Simulation summary

compound & case & functional & remark & thermodynamic energy threshold E$_{thr}$ at 0 K [eV] \\
\hline
dissociative attachment process e + CBrI$_2$ → I⁻ + CBrI in the gas phase & - & B2GP-PLYP-D3(BJ)//ωB97X-D3(BJ) & not checked against measurements & -1.00 \\
gas-phase ion-pair formation e⁻ + AsH2(NMe2) → AsH2⁻ + NMe2⁺ + e⁻ & - & r2SCAN-D4//ωB97X-D3(BJ) & not checked against measurements; a ground state's spin is unsure; the ion is taken intact, though it has a lower isomer & 9.47 \\
the gas-phase dissociative electron attachment e⁻ + GaMe(OH) → GaMe + OH⁻ & - & PBE0-D3(BJ)//ωB97X-D3(BJ) & not checked against measurements & 1.31 \\
gas-phase dissociative ionization e⁻ + Ir(iPr-amd)(CO) → Ir(CO)⁺ + iPr-amd + 2 e⁻ & iPr-amd: N,N'-diisopropylacetamidinato & ωB97M-V//ωB97X-D3(BJ) & not checked against measurements & 12.01 \\
the gas-phase ion-pair formation e⁻ + In(NMe2) → In⁺ + NMe2⁻ + e⁻ & - & r2SCAN-D4//ωB97X-D3(BJ) & not checked against measurements & 7.84 \\
OH⁻ + CO fragmentation channel in DEA to gaseous HOCO & parent molecule: hydroxyformyl radical & r2SCAN-D4//ωB97X-D3(BJ) & not checked against measurements & -0.19 \\
Br⁻ formation from gaseous NbOBr$_3$ by electron-induced ion-pair dissociation, leaving NbOBr$_2$⁺ & - & ωB97M-V//ωB97X-D3(BJ) & not checked against measurements & 8.98 \\
gas-phase dissociative ionization e⁻ + GeMe3(NMe2) → GeMe3⁺ + NMe2 + 2 e⁻ & - & PBE0-D3(BJ)//ωB97X-D3(BJ) & not checked against measurements & 9.34 \\
fragmentation of an isolated As(SiH$_3$)$_2$ molecule into As(SiH$_3$)⁻ and SiH$_3$ upon electron attachment & - & r2SCAN-D4//ωB97X-D3(BJ) & not checked against measurements & 0.99 \\
the gas-phase dissociative ionization e⁻ + RuF6 → RuF5 + F⁺ + 2 e⁻ & - & r2SCAN-D4//ωB97X-D3(BJ) & not checked against measurements & 19.92 \\
gas-phase dissociative ionization e⁻ + HfCl4(NHMe2) → HfCl3(NHMe2) + Cl⁺ + 2 e⁻ & - & B2GP-PLYP-D3(BJ)//ωB97X-D3(BJ) & not checked against measurements & 18.07 \\
gas-phase dissociative electron attachment e⁻ + Hnacnac → CH3NHC(CH2)CHC(CH3)NCH3⁻ + H & parent molecule: N,N'-dimethyl-2,4-pentanediimine (enamine) & r2SCAN-D4//ωB97X-D3(BJ) & not checked against measurements & 2.35 \\
gas-phase ion-pair formation e⁻ + GaMe(OAc) → Ga(OAc)⁺ + CH3⁻ + e⁻ & - & ωB97M-V//ωB97X-D3(BJ) & not checked against measurements & 9.94 \\
gas-phase dissociative ionization e⁻ + n-C3F7OCF=CF2 → CF3CFCF2OCFCF2⁺ (rearranged) + F + 2 e⁻ & parent molecule: perfluoro(propyl vinyl ether) & ωB97M-V//ωB97X-D3(BJ) & a ground state's spin is unsure & 14.00 \\
the gas-phase ion-pair formation e⁻ + MoCpH → MoCp⁺ + H⁻ + e⁻ & - & PBE0-D3(BJ)//ωB97X-D3(BJ) & not checked against measurements; a ground state's spin is unsure & 8.20 \\
dissociative electron attachment to gas-phase Ni(OAc) giving OAc⁻ and Ni & - & r2SCAN-D4//ωB97X-D3(BJ) & not checked against measurements; an electronic state is unsure & 0.83 \\
gas-phase electron-impact dissociative ionization GaOI + e⁻ → O⁺ + GaI + 2e⁻ & - & ωB97M-V//ωB97X-D3(BJ) & not checked against measurements & 16.84 \\
electron-impact cracking of MoCl$_2$(NH$_2$) gas to MoCl$_2$⁺ + NH$_2$ + 2e⁻ & - & B2GP-PLYP-D3(BJ)//ωB97X-D3(BJ) & not checked against measurements & 12.26 \\
gas-phase dissociative ionization e⁻ + InMe(OiPr) → InMe + OiPr⁺ (rearranged) + 2 e⁻ & - & B2GP-PLYP-D3(BJ)//ωB97X-D3(BJ) & not checked against measurements & 7.55 \\
gas-phase dissociative electron attachment e⁻ + ZrF4(NMe3) → ZrF4⁻ + NMe3 & - & PBE0-D3(BJ)//ωB97X-D3(BJ) & not checked against measurements & 0.52 \\
gas-phase dissociative electron attachment e⁻ + PH2(tBu) → PH(tBu)⁻ + H & - & B2GP-PLYP-D3(BJ)//ωB97X-D3(BJ) & not checked against measurements & 2.37 \\
the gas-phase dissociative electron attachment e⁻ + IrCp(CO)(NMe3) → IrCp(CO)⁻ + NMe3 & - & B2GP-PLYP-D3(BJ)//ωB97X-D3(BJ) & not checked against measurements & 0.20 \\
electron ionization of gaseous GaBr with loss of a neutral bromine atom to leave Ga⁺ + 2e⁻ & - & r2SCAN-D4//ωB97X-D3(BJ) & not checked against measurements & 10.41 \\
formation of the (CF$_3$)$_2$CCH⁺ fragment ion via e⁻ + (CF$_3$)$_2$C=CH$_2$ → (CF$_3$)$_2$CCH⁺ + H + 2e⁻ in the gas phase & parent molecule: hexafluoroisobutene & CCSD(T)//ωB97X-D3(BJ) & - & 14.61 \\